DFT results

| compound | system | theory | shortest B–S separation, defect charge +3 [Å] | shortest B–S separation, defect charge +1 [Å] |
|---|---|---|---|---|
| rock salt lead(II) sulfide | B at an interstitial site (B_i) | r2SCAN+rVV10 | 1.97 | 1.91 |